Compound, Space group, System, Functional, Result
WTe₂, -, "ultrathin sheet, +3% biaxial strain in its plane", Stillinger-Weber (force field), min. optical phonon freq. at Γ (imag. as negative) 111.5 cm⁻¹
Sr2ZrSnO6, I4/m, -0.75% biaxial strain in the (100) plane, PBEsol, cell parameter along the c axis 8.196 Å; mass per unit volume 5.968 g/cm3; average nearest-neighbor distance 2.159 Å; shortest Zr–neighbor distance in the first coordination shell 2.057 Å; maximum distance from Zr to its first-shell neighbors 2.078 Å; εzz (z normal to the (100) plane) 0.599 %